| Compound | Space group | System | Functional | Remark | Result |
|---|---|---|---|---|---|
| ThUCu4Si4 | P4/mmm | interstitial F | r2SCAN | with the framework broken | binding energy of one added F atom 1.45 eV |
| Y3O4Br | Cmcm | - | r2SCAN | - | net moment 0.0 μB per atom |
| KCuO | I4/mmm | (110) surface | the study of adsorption in HSE06 (starting from r2SCAN's structures) | - | adsorption energy of CO by HSE06 -1.14 eV |
| nickel tantalum oxide (NiTaO<sub>4</sub>) | I4<sub>1</sub>md, No. 109 | neutral missing O atom | r2SCAN | - | change of the net moment by a vacancy 2 μB |
| Na2ReBr6 | P-31m | - | r2SCAN+rVV10 | - | volume 30 Å³ per atom |
| K2Ge2O5 | C2/c | - | r2SCAN+rVV10 | - | electron self-trapping energy 0.29 eV; depth of the self-trapped electron's level 2.52 eV |
| Cd2V2O7 | C2/m | - | HSE06 with spin-orbit coupling where it matters, over all directions | - | mean electron mass 1.64 electron masses |
| sodium copper oxide (Na<sub>3</sub>CuO<sub>2</sub>) | Ibam, No. 72 | neutral missing O atom, O-rich | r2SCAN | - | defect formation energy 5.1 eV |